Within LDA, NbRu5Al4 (P4/mmm) is found to have an average DOS within approximately ±0.2 eV of the Fermi level of 0.626 states/eV per atom.
Within optB88-vdW, CaIr2Sn7 (I4/mmm) is found to have an average DOS within approximately ±0.2 eV of the Fermi level of 0.420 states/eV per atom.
Within BEEF-vdW, NbS₂ (P6₃mc) is found to have an average DOS within approximately ±0.2 eV of the Fermi level of 0.642 states/eV per atom.
L12 TiPt3 (Pm-3m) (-3% uniaxial strain along [110]) was studied in HSE06 (remark: doubtful), where its average DOS within approximately ±0.2 eV of the Fermi level equals 0.228 states/eV per atom.
Mg₂ZrCrN₄ (P2/m) was studied in rVV10, where its average DOS within approximately ±0.2 eV of the Fermi level equals 0.318 states/eV per atom, its spin polarisation of the electronic states near the Fermi level equals 99.63 % and its largest local magnetic moment (spin contribution) equals 2.096 μB.
Within r2SCAN, Mo₇Cu (I4/mmm) (in the V₇Cu lattice) is found to have an average DOS within approximately ±0.2 eV of the Fermi level of 0.776 states/eV per atom.
Nb₂WCo₄Ag (Pmmm) (-1.5% uniaxial deformation along [100]) was studied in r2SCAN, where its average DOS within approximately ±0.2 eV of the Fermi level equals 0.854 states/eV per atom, its energy relative to the unstrained structure equals 1.560 meV atom⁻¹ and its uniaxial tensile stress (negative in compression) equals -2.302 GPa.
Nb₂Co₄Si₃ (P3̄m1) (in the Nb₂Co₄Al₃ lattice) was studied in PBEsol, where its average DOS within approximately ±0.2 eV of the Fermi level equals 0.776 states/eV per atom, its spin polarisation of the electronic states near the Fermi level equals -35.21 %, its largest local magnetic moment (spin contribution) equals 1.062 μB, its magneto-crystalline anisotropy energy per atom (positive values indicate an easy axis) equals 0.065 meV atom⁻¹, its MCA energy density (+ easy axis, − easy plane) equals 0.801 MJ/m³ and its orbital contribution to the magnetic moment of the most magnetic element equals 0.034 μB.
HfV₂C (Cmcm) was studied in PBEsol, where its average DOS within approximately ±0.2 eV of the Fermi level equals 0.712 states/eV per atom.
Within PBEsol, NiPt₂Ge₂ (P4/mbm) (pressurized to 5 GPa) is found to have an average DOS within approximately ±0.2 eV of the Fermi level of 0.226 states/eV per atom.
Within PBEsol, TaCo₂ (I4/mmm) is found to have an average DOS within approximately ±0.2 eV of the Fermi level of 1.578 states/eV per atom, a mean Fermi velocity ⟨vF⟩ of 1.634 10⁵ m/s, a spin polarisation of the electronic states near the Fermi level of -72.29 % and a largest local magnetic moment (spin contribution) of 0.922 μB.
HfTaCN (P3m1) was studied in vdW-DF-C09, where its average DOS within approximately ±0.2 eV of the Fermi level equals 0.467 states/eV per atom.